{"formula": "monoclinic USc₂Na₃Se₆", "sg": "C2/m, monoclinic", "xc": "DFT-r2SCAN", "hole mass (along a) [m_e]": 3.1, "hole mass (along b) [m_e]": 3.1}
{"formula": "monoclinic Co₅Ba₅O₁₄", "sg": "C2, monoclinic", "xc": "r2SCAN+U", "bulk modulus [GPa]": 108}
{"formula": "B1 LaP", "xc": "r2SCAN+rVV10", "electrons per atom (filled shells, La 5d)": 1.9, "electrons per atom (filled shells, La 4f)": 0.2, "band centre from the Fermi level (filled shells, La 4f) [eV]": -1.13, "electrons per atom (filled shells, P 3p)": 4.0, "band centre from the Fermi level (filled shells, P 3p) [eV]": -1.49}
{"formula": "Li2EuGeS4", "sg": "I-42m", "xc": "DFT-r2SCAN", "net magnetic moment [μB per atom]": 0.00}
{"formula": "monoclinic YCs₄F₇", "sg": "C2/m, monoclinic", "xc": "r2SCAN shifted to the HSE06 gap", "refractive index at long wavelengths": 1.47, "electronic permittivity": 2.15, "refractive index at 589 nm": 1.48, "birefringence at long wavelengths": 0.012, "birefringence at 589 nm": 0.013, "Abbe number": 78}
{"formula": "rhombohedral ReScNa₂O₆", "sg": "R3̄, rhombohedral", "xc": "DFT-HSE06", "computed band gap [eV]": 2.91}
{"formula": "cubic PtPd₇", "sg": "Fm3̄m, cubic", "xc": "DFT-r2SCAN", "magnetisation [T]": 0.29, "spin polarisation at Fermi level [%]": -47}
{"formula": "tetragonal SnPt₅Ge", "sg": "P4/mmm, tetragonal", "xc": "DFT-r2SCAN", "states at the Fermi level [per eV per atom]": 0.12}
{"formula": "orthorhombic NpRb₂O₃", "sg": "Cmc2₁, orthorhombic", "xc": "DFT-r2SCAN", "effective density of valence states at 300 K [per cm³]": 6.6e+20, "distance to the next valence band of its spin [eV]": 0.34, "distance to the valence top of the other spin [eV]": 2.31}
{"formula": "orthorhombic ZrCu₂Cs₂Te₄", "sg": "C222, orthorhombic", "xc": "r2SCAN+rVV10", "formation energy [eV per atom]": -0.91}
{"formula": "rhombohedral AgTi₂C", "sg": "R3̄m, rhombohedral", "xc": "DFT-r2SCAN", "states at the Fermi level [per eV per atom]": 0.66}
{"formula": "cubic AlZnPtRu", "sg": "F4̄3m, cubic", "xc": "DFT-r2SCAN", "plasma frequency [eV]": 6.15, "rms Fermi velocity [×10⁵ m/s]": 8.50, "resistivity times mean free path [×10⁻¹⁶ Ω m²]": 11.1}